First-principles data

orthorhombic Ti₃InO (Cmcm), Va_Ti× (15-fold site), pure-element reservoirs, 30-atom supercell / vdW-DF2 (remark: doubtful: it includes the strain energy of another functional's geometry) / formation enthalpy: 1.01 eV
orthorhombic CdHg₂SSe₂ (Cmc2₁) / PBEsol / enthalpy of formation: -0.33 eV per atom